Computed values

According to PBEsol, with the gap widened to HSE06's, rhombohedral TlTmS2 [R-3m] (remark: 4f levels left out) has a high-frequency dielectric constant with the band gap corrected to the HSE06 value of 6.8 and a static relative permittivity ε_r with the bandgap opened to match HSE06 of 26.8.

At the PBEsol, with the gap widened to HSE06's level, CdIn2SiP4 [I-42m] (carriers: electrons) shows a high-frequency dielectric constant with the band gap corrected to the HSE06 value of 9.2 and a static relative permittivity ε_r with the bandgap opened to match HSE06 of 12.3.